* reaction Ni(CH3CH(CH2)CH3)(tmeda)Cl* + H* → Ni(tmeda)Cl* + CH3CH(CH3)CH3* on Al/Ni-terminated NiAl(110), tmeda: tetramethylethylenediamine: r²SCAN+rVV10//rev-vdW-DF2 (remark: this method puts whole depositions too far uphill) reaction energy with each species adsorbed separately -1.44 eV
* a-Al₂O₃ with a surface OH coverage of 7.2 per nm², reaction O-H* + PH2(tBu) → O-PH2* + isobutane (PH2(tBu) = (tert-butyl)phosphine), 1.11 nm² of surface per supercell: HSE06-D3(BJ)//r²SCAN+rVV10 (remark: r2SCAN+rVV10 missed its lab check on barriers; one patch of a glass that a learned potential made; other bonds change too; the slab has a lower form) surface reaction barrier starting from the adsorbed state 2.97 eV, transition-state energy relative to the separated reactants 1.90 eV
* bare Ru(0001) surface, reaction HfCp2Cl2 → C10H9Cl2Hf* + H* (by C-H scission; HfCp2Cl2 = dichlorobis(cyclopentadienyl)hafnium) at a full inhibitor layer of butanethiol (bound by BuSH → C4H9S* + ½ H2; 5.7 per nm²), less one molecule per cell,, 1.57 nm² surface unit cell, gas-phase pressure of 10 Pa: transition-state theory on rev-vdW-DF2//r²SCAN+rVV10 (remark: not checked against measurements; an unconfirmed saddle; with estimated vibrations) E_a(from adsorbed state, 250 °C) in the Arrhenius rate law 1.49 eV, common logarithm of the forward reaction rate coefficient (per second, from the adsorbed state) at 250 °C -2.2, base-10 logarithm of the reverse rate coefficient in s⁻¹ at 250 °C 10.1, log10 of the reactive uptake coefficient at 250 °C -15.7
* bare Cu(111) surface, reaction C4H9S* + H2O → BuSH + OH* at a full inhibitor layer of butanethiol (bound by BuSH → C4H9S* + ½ H2; 6.1 per nm²), 1.48 nm² of surface per supercell: r²SCAN+rVV10 (remark: this method missed its lab check on layers' densities and losses) ΔE_r for forming the adsorbed products from the non-interacting reactants 0.85 eV, net reaction energy with reactants and products at infinite separation 1.75 eV, reaction energy between isolated reactants and isolated products, surface annealed 1.51 eV, byproduct desorption energy, E_des 0.89 eV
* amorphous phase of In-Ga-Zn-O with 2:1:1 cation stoichiometry, In atom (neighbours O at 2.14, 2.17, 2.22, 2.26 and 2.31 Å; H at 1.97 Å; nearest metal Zn at 3.02 Å; 1.97 Å from the defect) at an O vacancy holding one H (charge +1; as H on metal; the missing O was bonded to 2 In, 1 Ga and 1 Zn; nearest metals In at 2.1 Å, Zn at 2.2 Å, In at 2.2 Å, Ga at 2.5 Å and Zn at 3.0 Å): HSE06 ΔSCF on r²SCAN geometries (remark: not checked against measurements; a learned potential made the glass; without the cell's charged background, about 0.2 eV higher per unit of positive charge) ΔBE(In 3d) relative to the In mean in the defect-free film 0.26 eV
* gas-phase DEA channel SiCl₂(py) + e⁻ → Cl⁻ + SiCl(py), py: pyridine: ωB97M-V//ωB97X-D3(BJ) (remark: not checked against measurements) thermochemical reaction threshold ΔE(0 K) 0.59 eV
* MoRhP (space group Pnma), r2SCAN-relaxed structure, b < a < c: LAK G/A (ballistic) across (111) 0.292 ×10¹⁵ S/m²
* hydroxylated monoclinic ZrO2(-111), with 4.5 bridging OH per nm², surface O atom (bonded to 3 Zr, and to Zr of the adsorbate; 1.0 Å below the adsorbate-free surface's top heavy atom) beside the adsorbed product of the step O-Zr(NMe2)3* + H2O → O-Zr(NMe2)2(OH)* + HNMe2 (earlier: Zr(NMe2)4 binds at O-H and loses NMe2 as HNMe2), coverage 0.75 per nm²: PBEsol ΔSCF on r²SCAN+rVV10 geometries (remark: its lab check passed, but had no case like this; the product may have lower forms) O 1s binding energy (referenced to the vacuum level of the adsorbate-free surface, calibrated to one measured line) 534.75 eV, binding energy offset of the oxygen 1s photoemission peak from the substrate's own peak -0.08 eV
* moly disilicide (MoSi₂) (space group I4/mmm), freestanding [001]-oriented nanowire, 1.02 nm in diameter,, 48 atoms/cell, cell formula Mo₁₆Si₃₂: PBEsol on rescaled r²SCAN geometries (remark: this method missed its lab check on elements' work functions) work function Φ 4.37 eV
* amorphous Si₃N₄ surface with 4.3 NH₂ nm⁻² and 4.3 NH nm⁻², tetrakis(dimethylamido)hafnium adsorbed, 1.16 nm² of surface per supercell: r²SCAN+rVV10 (remark: not checked against measurements; one patch of a glass that a learned potential made; the adsorbed molecule has a nearly broken bond; the slab has a lower form) molecular ΔE_ads (negative for binding) -1.25 eV
* HCO* dissociation to CO* and H* on the Mo/N termination of β-Mo₂N(001): harmonic transition-state theory on RPBE//rev-vdW-DF2 log10 of the forward rate constant in s⁻¹ at 200 °C 10.5, log10 of the forward rate constant in s⁻¹ at 300 °C 11.0, log10 of the forward rate constant in s⁻¹ at 400 °C 11.4, log10 of the site-normalized backward rate constant in s⁻¹ at unit coverages, 300 °C 7.1
* isolated slab of 6 cation layers cleaved from bulk brookite TiO₂ parallel to (001), reference cell for hkl: 9.2 × 5.4 × 5.1 Å, adsorbate loading per face: 1 NH₃ per 50 Å²: r²SCAN+rVV10 (remark: the same calculation in HSE06 missed its lab check; sensitive to the arrangement of H; the k-mesh can miss a band edge) ionisation energy I from bulk E_v (mean of top and bottom faces) 6.39 eV
* entrance-channel complex of the gas-phase Rh(CH₂CHCH₂)₃ + AlH(CH₃)₂ → RhH(CH₂CHCH₂)₂ + Al(CH₂CHCH₂)(CH₃)₂ exchange reaction, singlet state: ωB97X-D3(BJ) d(Al–C) for the bond formed by the reaction 2.93 Å, Al–C Mayer BO (bond made in the reaction) 0.03
* the aqueous cleavage of the Si-N bond of SiF3-NHSiH3 (a cluster model of silicon nitride) by HF with H3O⁺, 3 further explicit waters, etchant at 1 mol/L, its parts already together, associative path: r²SCAN-D4/SMD//B3LYP-D4 (remark: this method missed its lab check) G(reactant complex) − G(separated reactants) at 25 °C 23.5 kJ mol⁻¹, free-energy difference at 25 °C (first intermediate, an adduct, minus separated reactants) 22.5 kJ mol⁻¹, G_rel of intermediate 2 (adduct, 25 °C, reference: reactants at infinite separation) -24.7 kJ mol⁻¹
* amorphous Ta2O5 with 4.7 OH per nm², reaction C4H9S* + H2 → BuSH + H* at a full inhibitor layer of butanethiol (bound by BuSH + OH* → C4H9S* + H2O; 3.1 per nm²), 1.27 nm² cell, gas at 10 Pa: transition-state theory on HSE06-D3(BJ)//r²SCAN+rVV10 (remark: r2SCAN+rVV10 missed its lab check on layers' densities and losses; one patch of a glass that a learned potential made; the slab has a lower form) E_a(from adsorbed state, 250 °C) in the Arrhenius rate law 1.17 eV, common logarithm of the forward reaction rate coefficient (per second, from the adsorbed state) at 250 °C -0.3, base-10 logarithm of the reverse rate coefficient in s⁻¹ at 250 °C 8.7, Arrhenius activation energy for desorption of the gaseous product at 250 °C 0.77 eV, log10 of the desorption rate constant of the gaseous product in s⁻¹ at 250 °C 10.5, log10 of the reactive uptake coefficient at 250 °C -14.3
* [Cu(CHN₄)(H₂O)₄]+ in water, square pyramidal, doublet, ligand bound by 1 ring N; ligand, in any protonation state: tetrazolate: B3LYP-D4/C-PCM with 12 explicit outer waters average Cu–N bond distance to the ligand ring 2.007 Å, mean Cu–O(water) bond distance 2.080 Å, number of hydrogen bonds donated to outer-sphere water molecules 7, number of hydrogen bonds donated to the solute by outer-shell water molecules 4
* phosphosilicate glass with one P to eight Si (modelled as Si32P4O74), reaction Si-O + HF → Si-F + H-O of one molecule with one Si-O bond, at one 1.62 Å bond picked as typical, with the attacked Si bonded to 4 O, and the leaving O to 2 Si at an angle of 148° to the bond, in the product: r²SCAN+rVV10 (remark: the glass is a bond-switching model) Bader atomic charge Q of the attacked silicon centre 3.28 e, net Bader charge on the departing O -1.46 e, Bader charge of the fluorine from the molecule -0.85 e, partial charge (Bader) on the transferred H 0.66 e
* the 180° domain wall on (11-20) in wurtzite GaN, the armchair inversion boundary, at -1% biaxial strain across the polar axis: r²SCAN+rVV10 (remark: not checked against measurements) domain wall formation energy per unit area 423.8 mJ/m², energy barrier for domain-wall motion by one step, per unit area 343.5 mJ/m², threshold field for barrier-free displacement of the whole domain wall at 0 K 27 MV/cm, difference in polarization between the domains on either side of the wall 276.6 μC/cm²
* diamond cubic Si (space group Fd-3m), Cr on Si's site: r²SCAN with HSE06 band edges (remark: less sure for a partly filled d or f shell; a charge may not be stable; this method missed its lab check) acceptor ionization energy (0/-) 1.06 eV, (0/-) charge transition level below the CBM 0.08 eV
* amorphous phase of In-Ga-Zn-O with 1:1:4 cation stoichiometry, Zn atom (bonded to 3 O; to 4 O without the defect; 2.28 Å from the defect) at an O vacancy holding one H (charge +1; as H on metal; the missing O was bonded to 1 Ga and 2 Zn; nearest metals Zn at 1.9 Å, Ga at 1.9 Å, Zn at 2.3 Å, Zn at 3.5 Å and In at 3.6 Å): HSE06 on r²SCAN geometries (remark: such values missed their lab check; a learned potential made the glass) ⁶⁷Zn quadrupole coupling C_Q (eQV_zz/h) 47.4 MHz
* metallic silver (Ag) (space group Fm3̄m), freestanding [100]-oriented nanowire, 1.31 nm in diameter,, longitudinal transport at 300 K, 32 atoms per period: PBEsol on rescaled r²SCAN geometries (remark: not checked against measurements) ballistic conductance for a Fermi level shift of -0.2 eV 10.7 G₀, ballistic conductance for a Fermi level shift of -0.1 eV 11.1 G₀, ballistic conductance for a Fermi level shift of +0.1 eV 14.0 G₀, ballistic conductance for a Fermi level shift of +0.2 eV 13.0 G₀
* the reaction Ta(CH3)* → Ta* + CH3* on N-terminated ε-TaN(10-11): harmonic transition-state theory on r²SCAN+rVV10//rev-vdW-DF2 (remark: the same calculation in rev-vdW-DF2 missed its lab check on barriers) log10 of the forward rate constant in s⁻¹ at 200 °C -0.1, log10 of the forward rate constant in s⁻¹ at 300 °C 1.9, log10 of the forward rate constant in s⁻¹ at 400 °C 3.4, log10 of the site-normalized backward rate constant in s⁻¹ at unit coverages, 300 °C 7.7
* a (100) superlattice of rutile TiO2 and GeO2, 2 and 1 cation planes in turn, stress-free: DFT (PBEsol) (remark: not checked against measurements) formation energy from 0.667 rutile TiO₂ and 0.333 rutile GeO₂ -1.8 meV per formula unit
* carbon (C) (space group Fd3̄m), F_C defect, charge -2, spin 1/2, about Cs symmetry, nucleus: C with 3 C at 1.46 to 1.48 Å, with the most spin: DD-PBE0 on HSE06 geometries ¹³C isotropic hyperfine parameter a_iso 154 MHz, ¹³C anisotropic hyperfine parameter b (A∥ = a + 2b) 65.2 MHz, spin density integrated over the atom's Voronoi cell 0.542 electrons